Computed values

crystal  case  method  remark  result
diamond (C)  substitutional Co impurity, charge -2, spin 3/2, about Td symmetry, nucleus: C with 3 C at 1.49 Å and 1 Co at 1.78 Å, 1.78 Å from the atom with the most spin, mean of 4 alike  r2SCAN on HSE06 geometries  in a test radical the isotropic part was over 25% off the all-electron value  isotropic ¹³C hyperfine coupling a -0.67 MHz; axial ¹³C hyperfine coupling b (A∥ = a + 2b) 6.81 MHz
4H-SiC  Si-on-C antisite neighboring vanadium incorporated on the Si sublattice, 4H polytype, charge 0, spin 1/2, on the quasi-cubic site of C and the quasi-cubic site of Si, about C1 symmetry, nucleus: C with 3 Si at 1.85 to 1.86 Å and 1 V at 1.99 Å, 1.99 Å from the atom with the most spin  DD-PBE0 on HSE06 geometries  -  isotropic ¹³C hyperfine coupling a -11.5 MHz; axial ¹³C hyperfine coupling b (A∥ = a + 2b) 2.85 MHz; net spin on the atom (in its Voronoi cell) 0.018 electrons